Calculations on Pd7Co in Fm-3m, cubic with TM yield a density of states within about 0.2 eV of the Fermi level of 1.491 states/eV per atom, a spin polarisation near the Fermi level of -59.25 % and a largest spin moment on one atom of 2.210 μB. Calculations on Ta2GeC in P63/mmc with HSE06 yield a density of states within about 0.2 eV of the Fermi level of 0.230 states/eV per atom, a shear modulus (Hill average) of 120.4 GPa, a Young's modulus (Hill average) of 307.1 GPa, an elastic constant C11 of 339.8 GPa, an elastic constant C12 of 160.3 GPa and an elastic constant C13 of 178.9 GPa. With PBEsol, we obtain for CoPdAg2In in P3m1, trigonal (+0.8% biaxial strain in the (0001) plane) a density of states within about 0.2 eV of the Fermi level of 1.070 states/eV per atom, a spin polarisation near the Fermi level of -64.61 %, a largest spin moment on one atom of 1.839 μB, an energy relative to the unstrained cell of 1.342 meV/atom and a mean in-plane stress, positive in tension of 1.456 GPa. With r²SCAN+rVV10, we obtain for Mg4ZrAg in P4/mmm a density of states within about 0.2 eV of the Fermi level of 0.497 states/eV per atom. Calculations on SrCu2Si2 in I4/mmm with PBEsol yield a density of states within about 0.2 eV of the Fermi level of 0.320 states/eV per atom, a Drude plasma energy (mean over directions) of 5.820 eV, a Drude plasma energy (in the basal plane) of 5.424 eV, a Drude plasma energy (along c) of 6.541 eV, a resistivity times mean free path, ρλ (mean over directions) of 12.16 10⁻¹⁶ Ω m² and a resistivity times mean free path, ρλ (in the basal plane) of 13.64 10⁻¹⁶ Ω m². Calculations on CuAl6Si2 in P-62m with rVV10 yield a density of states within about 0.2 eV of the Fermi level of 0.362 states/eV per atom. Calculations on SrMgLa2 in Fm-3m, cubic with HSE06 yield a density of states within about 0.2 eV of the Fermi level of 0.756 states/eV per atom, a mean Fermi velocity of 4.407 10⁵ m/s, a shear modulus (Hill average) of 14.69 GPa, a Young's modulus (Hill average) of 37.04 GPa, an elastic constant C11 of 33.21 GPa and an elastic constant C12 of 22.09 GPa. Calculations on Ba2Zn4Al2SiGe in Amm2 (-2.25% uniaxial strain along [001]) with LDA yield a density of states within about 0.2 eV of the Fermi level of 0.384 states/eV per atom, an energy relative to the unstrained cell of 2.241 meV/atom and a uniaxial stress, positive in tension of -1.685 GPa. With LDA, we obtain for MgIr2Ga in P4/mmm a density of states within about 0.2 eV of the Fermi level of 0.294 states/eV per atom and a mean Fermi velocity of 8.242 10⁵ m/s. Calculations on TiNbC in R3m, rhombohedral with HISS+SOC yield a density of states within about 0.2 eV of the Fermi level of 0.498 states/eV per atom and a mean Fermi velocity of 4.890 10⁵ m/s. With GAM, we obtain for MgZr3 in Cmcm, orthorhombic a density of states within about 0.2 eV of the Fermi level of 1.072 states/eV per atom. Calculations on Ga2NP in P3m1, trigonal (+2.4% biaxial strain in the (10-10) plane, other dimensions held) with HSE06 (remark: doubtful: the average over energy may be far from the value at the Fermi level itself, and can even change the other way) yield a density of states within about 0.2 eV of the Fermi level of 0.052 states/eV per atom. Calculations on full-Heusler ScPd2Sn (+3% uniaxial strain along [001]) with PBEsol yield a density of states within about 0.2 eV of the Fermi level of 0.486 states/eV per atom, a mean Fermi velocity of 4.767 10⁵ m/s, a Drude plasma energy (mean over directions) of 4.309 eV, a Drude plasma energy (in the basal plane) of 4.182 eV, a Drude plasma energy (along c) of 4.552 eV and a resistivity times mean free path, ρλ (mean over directions) of 14.30 10⁻¹⁶ Ω m². Calculations on ordered Sn0.5Ge0.25Si0.25 in Pmm2, orthorhombic (at 1 GPa) with optB88-vdW yield a density of states within about 0.2 eV of the Fermi level of 0.063 states/eV per atom. Calculations on Zr2NbC3 in I4/mmm, tetragonal with r²SCAN+rVV10 yield a density of states within about 0.2 eV of the Fermi level of 0.238 states/eV per atom. Calculations on HfCrAg in P4/nmm, tetragonal (on the lattice of HfNbAg) with optB88-vdW yield a density of states within about 0.2 eV of the Fermi level of 0.901 states/eV per atom.